[r2SCAN] monoclinic Ga2Sr2GeO7 (space group P21): bulk modulus B0 = 94 GPa
[r²SCAN, from the optical spectrum] Ti2Ge (space group P63/mmc): intraband plasma frequency = 1.69 eV
[r2SCAN] pyrochlore Ti2Lu2O7: formation energy = -3.60 eV atom⁻¹
[r2SCAN] TlCl (space group Pm-3m), (100) surface: VBM depth below vacuum = 5.22 eV
[PBEsol] orthorhombic Ta3HfC4 (space group Cmmm), (201) surface plane: surface energy γ = 1.91 J m-2
[r²SCAN+rVV10, calibrated] monoclinic SnIr2Sr2 (space group C2/c), element: Sn: ¹¹⁹Sn isomer shift = 1.70 mm/s
[r2SCAN] Mg4CuIn3 (space group P4/mmm): net magnetization = 0.00 Bohr magnetons per atom
[r²SCAN+rVV10] tetragonal Pr2PbS4 (space group I-42d): density = 6.22 g cm⁻³, signed distance to the hull of all other phases (positive above) = 12 meV per atom; vs measured: Pr2PbS4 (cubic, I-43d): density = 6.33 g/cm³ (X-ray density)
[r²SCAN+U] Ni4V2O9 (space group P-3c1): shear modulus μ = 73 GPa, Young's modulus of elasticity = 194 GPa
[r2SCAN] BaPdPtSb2 (space group P4/nmm): calculated band gap Eg = 0.00 eV
[r²SCAN with independent particles and HSE06's gap, where absorption reaches 1 per μm] BaCa2(AsO4)2 (space group R-3), gap: HSE06, wavelength: 589, thickness: 500 (remark: by direct transitions alone, 0.15 eV above the indirect gap): optical absorption edge taken at α = 1 μm⁻¹ = 6.17 eV
[r²SCAN+rVV10] rhombohedral ordered HgTe0.8Se0.2 (space group R3m): visible light transmittance of a film 10 nm thick = 37 %, localized surface plasmon resonance quality factor −ε1/ε2 at 1064 nm = 0.00, reflectivity R(λ = 1064 nm) = 34 %, polarization contrast in reflectance at 1064 nm = 0 points
[r2SCAN] orthorhombic Ta2YN4 (space group Cmcm): net magnetization = 0.00 Bohr magnetons per atom
[a fit to the RPA's screening (on r²SCAN's bands)] chalcopyrite ZnGeAs2 (space group I-42d): inverse range of the dielectric screening = 1.20 Å⁻¹
[r²SCAN+U] tetragonal Au2MgO4 (space group I41/amd): density = 7.91 g cm⁻³, signed distance to the hull of all other phases (positive above) = 69 meV per atom
[Meep, on r²SCAN] orthorhombic PtY2 (space group Pnma): extinction ratio of the wire grid at 248 nm = 32.6 dB, wire-grid transmittance T at λ = 248 nm = 45 %